{"formula": "α-quartz SiO2(0001) with 9.7 geminal silanols per nm²", "case": "etch step (*O)SiF3 + HF(g) + HF(g) → *OH + HF(g) + SiF4(g) (HF breaking the last Si-O back bond, with a second HF as the proton's relay; once the site has reacted with 1 HF), 1.44 nm² cell", "xc": "r²SCAN+rVV10", "zero-point correction to the co-adsorption energy of both molecules before reaction [eV]": 0.17}
{"formula": "hydroxylated wurtzite ZnO(10-10), with 3.0 terminal OH, 3.0 bridging OH and 3.0 H2O per nm²", "case": "etch step *Zn + *OH + HF(g) + HF(g) → *Zn-F + HF(g) + H2O(g) (HF turning OH into H2O, with a second HF as the proton's relay), cell area 1.34 nm²", "xc": "r²SCAN+rVV10", "zero-point correction to the co-adsorption energy of both molecules before reaction [eV]": 0.17, "zero-point correction to the reaction energy (from the separated reactants to the separated products) [eV]": 0.01}